N at the position of one O atom in amorphous Al2O3 between Ru(0001) electrodes (site in the amorphous Al2O3 film with 3 Al bonds, 5.6 Å from the electrode's outermost plane at interface 1, 10.5×10¹³ cm⁻²) was studied in hybrid DFT (HSE06) (remark: one site in one model; includes a wider rearrangement of the stack; run without spin; not checked against measurements), where its E^f at E_F of the metal electrode, vs. N2 and O2 molecules equals 3.82 eV.